Computed values

The reaction Zr-O + H2S → Zr-SH + H-O of one molecule with one Zr-O bond in ZrO$_2$ glass (at one 2.18 Å bond picked as typical, with the attacked Zr bonded to 7 O, and the leaving O to 3 Zr at angles of 102° and 103° to the bond) was studied in r2SCAN+rVV10 (remark: a learned potential made the glass; other bonds change too), where its ZPE correction to the energy of the reactant complex (relative to the isolated molecule and pristine glass) equals 0.18 eV.

Within r2SCAN with half a core hole, an O atom (of a hydroxyl; neighbours Ga at 1.85 Å (which has 4 O), In at 2.21 Å (6 O); H at 1.000 Å; 1.0 Å from the defect) at interstitial H (charge +1; as a hydroxyl; nearest metals Ga at 2.4 Å, In at 2.6 Å, In at 2.9 Å, Zn at 3.0 Å and Ga at 3.1 Å) in amorphous In-Ga-Zn-O (In:Ga:Zn = 2:3:1) (remark: such values missed their lab check; a learned potential made the glass; includes a lasting rearrangement of the glass) is found to have a shift in the O K-edge absorption threshold with respect to the same atom without the defect of 2.46 eV and a ΔE$_{centroid}$ (O K-edge XAS, relative to the same atom without the defect) of 2.03 eV.

Al(CH$_3$)$_2$Cl adsorbed on an aluminum-terminated RuAl(100) slab precovered with 13.0 fluorine atoms per nm² (1.07 nm² cell) was studied in rev-vdW-DF2 (remark: this method missed its lab check on clean surfaces; the surface itself rearranges; the layer rearranges into a higher form than its reference, and a lower one may exist; an adsorbed state may be short-lived), where its adsorption energy, with more negative values meaning stronger binding equals -1.52 eV.

Within r2SCAN on r2SCAN+rVV10 geometries, an O atom (bonded to C, and to 2 La of the surface) of intact adsorbed HCOOH on bare hexagonal La2O3(0001) (coverage 0.83 per nm²) (remark: at best metastable, as a reacted form is lower; a bond of the surface opens; a little less sure, as it converged slowly) is found to have a final-state partial charge on O from Bader analysis, including the charge of the core hole of -0.76 e and a core-hole-induced increase in the adsorbate's Bader electron count (overestimates CT) of 0.31.

An In atom (neighbours O at 2.03, 2.11, 2.14, 2.20 and 2.22 Å; nearest metal In at 3.19 Å; 4.32 Å from the defect) at an O vacancy with one H 3.0 Å away (charge 0; as H on metal; the missing O was bonded to 1 In, 1 Ga and 1 Zn; the metals nearest to the vacant site are Zn at 1.7 Å, In at 2.1 Å, Ga at 2.5 Å, Zn at 3.2 Å and Zn at 3.5 Å) in amorphous phase of InGaZnO$_4$ (270 K/ps quench) was studied in r²SCAN (remark: a learned potential made the glass; this form is never the stable one in HSE06), where its s contribution to the local spin moment in the PAW sphere equals 0.002 electrons, its spin-up minus spin-down p occupancy of the atom's PAW sphere equals 0.001 electrons and its on-site d spin population (PAW sphere) equals 0.001 electrons.

H$_3$O⁺-mediated Si–N hydrolysis in the SiN_x cluster model Si(NH$_2$)$_2$(OH)-NHSiH$_3$ in aqueous acid (6 further explicit waters, etchant at 1 mol/L, associative path) was studied in PBE0-D3(BJ)/SMD//B3LYP-D4 (remark: this method missed its lab check; in ωB97M-V/SMD it lies below a neighboring minimum, so is no barrier from that side), where its Gibbs free energy of TS3 (2 H transfers) relative to the separated reactants at 25 °C equals -27.4 kJ/mol and its Gibbs free energy change at 25 °C from the separated reactants to transition state 4 (in which 2 H transfers occur) equals -35.4 kJ/mol.

Within r2SCAN+rVV10, the reaction Zn(C2H5)2(g) → ZnC2H5* + C2H5* (dissociative adsorption; ZnC2H5 goes to the As atom and C2H5 to the Ga atom) at two bonded surface atoms (bare Ga and bare As) on bare GaAs(111)A-(2×2) (1.66 nm² cell) is found to have a bond distance of the new Zn-As bond in the product state of 2.46 Å and a bond distance of the new C-Ga bond in the product state of 1.99 Å.

Within RPBE//r2SCAN+rVV10, the reaction Ga(NMe2)2* + F* + HNMe2(g) → Ga(NMe2)3* + HF(g) at a top Ga atom (originally bonded to 6 F) on GaF3(01-12) at its sixfold site (2.01 nm² cell) (remark: not checked against measurements; a state may be metastable) is found to have a ΔE$_{uptake}$ of the ligand of 0.37 eV.

The reaction Si-N + CH3OH → Si-OCH3 + H-N of one molecule with one Si-N bond in amorphous SiOCN with 11% H (modelled as Si40O40N18C10H14) (at one 1.75 Å bond picked for a low product, with the attacked Si bonded to 2 O and 2 N, and the leaving N to 3 Si at angles of 125° and 126° to the bond) was studied in PBE0-D3(BJ) on r2SCAN+rVV10 geometries (remark: the glass is a bond-switching model), where its calculated E$_{LUMO}$ − E$_{HOMO}$ at Γ for the starting cell without the molecule equals 6.04 eV, its calculated E$_g$ (supercell, Γ, pre-reaction complex) equals 6.06 eV, its calculated E$_g$(Γ) at the transition state equals 6.18 eV and its calculated E$_g$ (supercell, Γ, product state) equals 6.05 eV.

A surface Ta atom (bonded to 3 N, and to O and 2 C of the adsorbate; 0.1 Å above the adsorbate-free surface's top heavy atom) beside reacted Mo(CO)6 (split into C5MoO5 (on Ta) and CO (on Ta)) on bare θ-TaN(0001), ending in Ta (coverage 1.12 per nm²) was studied in r2SCAN ΔSCF on r2SCAN+rVV10 geometries (remark: its lab check passed, but had no case like this; the surface is metastable, as it has a lower form; other products may be lower), where its Ta 4f7/2 BE shift from the substrate signal equals 0.02 eV, its initial-state contribution to the Ta 4f7/2 core-level shift relative to the substrate peak equals 0.36 eV and its final-state relaxation term in BE(Ta 4f7/2) − BE(substrate Ta 4f7/2) equals -0.34 eV.

Within PBEsol, Ruddlesden-Popper Ca4Hf3O10 ((001) film at 0% biaxial strain, space group P21/c) (remark: not checked against measurements; the Ruddlesden-Popper cell can't hold tilts that may lower it) is found to have an E(strained) − E(stress-free) of 44.7 meV per formula unit and a mean biaxial stress (negative if compressive) of -0.1 GPa.

An N atom (in C2H6N; bonded to 2 C, and to Ge of the surface) of the adsorbed product of the step Sn(NMe2)4 → Sn(NMe2)3* + NMe2* on pristine p(2×2)-reconstructed Ge(100) with buckled dimers (coverage 0.78 per nm²) was studied in r2SCAN ΔSCF on r2SCAN+rVV10 geometries (remark: not checked against measurements; the product may have lower forms), where its N 1s CLS w.r.t. N coordinated to 2 C and 1 Sn in a free Sn(NMe2)4 molecule equals -0.72 eV, its initial-state component of the N 1s chemical shift with respect to N with one Sn and 2 C neighbours in tetrakis(dimethylamido)tin(IV) vapour equals 0.98 eV and its final-state effect in the N 1s core-level binding energy shift with respect to N coordinated to 2 C and Sn in gas-phase TDMASn equals -1.70 eV.

The Re$_\text{Al}$ defect in AlN (net spin 0 μB at charge +4 and 1 μB at charge +3) was studied in DD-r2SCAN (remark: an unsure charge correction; such values missed their lab check), where its Franck–Condon shift d$_{FC}$ in charge state +4, from the geometry of charge state +3 equals 0.78 eV, its Huang–Rhys S of the final charge state +4 after a vertical transition at the geometry of charge state +3 equals 12, its effective harmonic phonon energy of the q = +4 potential energy curve in the +4/+3 configuration coordinate diagram equals 59 meV, its Franck–Condon shift d$_{FC}$ in charge state +3, from the geometry of charge state +4 equals 0.81 eV, its Huang–Rhys S of the final charge state +3 after a vertical transition at the geometry of charge state +4 equals 12 and its effective harmonic phonon energy of the q = +3 potential energy curve in the +4/+3 configuration coordinate diagram equals 60 meV.

Within PBEsol at r2SCAN's lattice, the Mg$_\text{Hf}$–C$_\text{O}$ center in ferroelectric orthorhombic HfO$_2$ (charge +2, at a 3-fold site of O, C1 symmetry, local vibrational mode: the 2nd highest of 3, mainly a stretch of O-C) (remark: its lab check passed, but had no case like this) is found to have a harmonic wavenumber of 1184 cm⁻¹.

P on Si's site next to Sc on Si's site in 4H-SiC [P63mc] (in its lowest form at each charge) was studied in r²SCAN (remark: not checked against measurements), where its defect relaxation volume for q = 0 equals 7.0 Å3, its slope of the defect formation energy versus biaxial strain in the (001) plane (tensile positive) for charge state 0 equals -240 meV/%, its rate of change of the formation energy with uniaxial-stress tensile strain along [100], q = 0, lowest value over orientations equals -119 meV/% and its highest slope of formation energy vs. tensile strain among defect orientations, uniaxial stress along [100], charge 0 equals -83 meV/%.

One impact of a neutral 75 eV Ar atom on pristine ruthenium (0001) surface (incident along the normal, aimed at a point 0.1 Å from the middle of the widest gap between the top atoms, on a line that passes 1.46 Å from Ru at the top and 1.58 Å from Ru at the top, slab at 0 K) was studied in RPBE on r2SCAN geometries (remark: not checked against measurements; a longer run might end differently; not converged with the k-mesh; one trajectory, not a mean), where its ΔE from the pre-impact slab and free projectile to the relaxed slab and everything that left it, at rest equals 3.36 eV.

One impact of a neutral 50 eV Ar atom on α-cristobalite SiO$_2$(101) with 4.9 OCH$_3$ per nm² (incident along the normal, on a line that passes 2.00 Å from H 1.9 Å above the top and 1.51 Å from H 0.6 Å above the top, slab at 0 K, at the moment of the greatest force on the projectile) was studied in r2SCAN molecular dynamics (remark: the slab is thin for this impact; one trajectory, not a mean), where its vertical distance of the projectile below the host's top atom (negative above it) equals 5.21 Å.

monoclinic (P21/c) HfO2 with Sn on 6.25% of the cation sites (clamped to the polar phase's (001) plane at 0% biaxial strain, in its own lowest orientation, one quasi-random Hf30Sn2O64 cell) was studied in r²SCAN (remark: not checked against measurements), where its ε$_r$^S (static, mean) equals 17.6, its out-of-plane static dielectric constant (constant strain, long axis parallel to the film normal, twofold axis perpendicular to it) equals 14.9, its average high-frequency dielectric constant ε$_∞$ equals 4.57, its lowest principal clamped static permittivity ε^S equals 14.5, its intermediate principal static κ at fixed strain equals 19.0 and its largest principal static dielectric constant at fixed strain equals 19.4.

Within PBEsol on HSE06 geometries, the Y$_\text{C}$ defect in diamond (C) (charge +2, spin 3/2, about C3v symmetry, nucleus: C with 3 C at 1.48 to 1.51 Å and 1 Y at 2.00 Å, with the most spin, mean of 3 alike) (remark: the ground state is unsure) is found to have an A$_{iso}$(¹³C) of 23.7 MHz, an axial component b of the carbon-13 hyperfine tensor (A∥ = a + 2b) of 17.4 MHz and a net unpaired spin inside the atomic Voronoi polyhedron of 0.427 electrons.

SiH$_2$I$_2$* → SiHI$_2$* + H* on I-precovered Co/Si-terminated CoSi(100) (5.1 I/nm²) (1.17 nm² cell) was studied in harmonic transition-state theory on r2SCAN+rVV10//rev-vdW-DF2 (remark: the same calculation in rev-vdW-DF2 missed its lab check on clean surfaces' barriers; the layer rearranges into a higher form than its reference, and a lower one may exist; the search may have missed a lower arrangement of the layer; any barrier to entering the layer is left out; the slab's lower magnetic state isn't used), where its log10 γ (reaction probability per gas-phase collision with the surface, no blocking by the layer, 300 °C) equals -3.4.

Within harmonic transition-state theory on r2SCAN+rVV10//rev-vdW-DF2, the reaction Ti(CH3NCH2)(N(CH3)2)2(Cp)* → Ti(N(CH3)2)2(Cp)* + CH3NCH2* on Si/Ti-terminated C54-TiSi2(131) (axes a < b < c) (remark: the same calculation in rev-vdW-DF2 missed its lab check on barriers; the barrier may be too low, as DFT didn't follow the whole path; an earlier saddle may be higher) is found to have a base-10 logarithm of the per-site reverse rate constant in s⁻¹ at 300 °C and unit coverages of -6.2.

Within RPBE//rev-vdW-DF2, the reaction Si2H6* → 2 SiH3* on Ni-terminated δ-Ni2Si(100) (axes b < a < c) precovered with 2.9 CH2CHCH2 per nm² (1.05 nm² cell) (remark: not checked against measurements; the layer rearranges into a higher form than its reference, and a lower one may exist; it may split as it lands) is found to have an energy of reaction with all species adsorbed separately of -0.28 eV.

HfO$_2$, tetragonal, S.G. P42/nmc, N on 3.12% of anion sites, compensating O vacancies on 1.56% of O sites (clamped to the polar phase's (111) plane at -2% biaxial strain, in its own lowest orientation, Hf32O61N2 cell) was studied in HSE06 on r2SCAN+rVV10 geometries (remark: the same calculation in r2SCAN+rVV10 missed its lab check; the tetragonal cell is distorted, and is tetragonal only on average), where its energy relative to the polar orthorhombic Pca2_1 film equals 15.0 meV per formula unit.

Within HSE06 ΔSCF, an Al atom (bonded to 5 O at 1.84 to 2.12 Å and 1 As at 2.73 Å; bonded to the added O; 1.4 Å into the amorphous Al2O3 from the interface) at an As dangling bond (backed by one Al, one Ga and one In) with added OH (charge -1; spin moment 1 μB; 0.1 Å into the In0.5Ga0.5As from the interface) in a stack of As-terminated In$_{0.5}$Ga$_{0.5}$As(001)/Al$_2$O$_3$ heterostructure (remark: atoms' shifts narrowly missed their lab check; one small model of the interface; the alloy is an ordered stand-in; the mean of any spin-split line; the passivant doesn't stay bonded at the defect; the defect has rebonded away from its first site; the frozen core made Al's shifts 12% off in test molecules) is found to have an Al 2p core-level shift with respect to the mean binding energy in the interior of a-Al$_2$O$_3$ without the defect of -0.77 eV.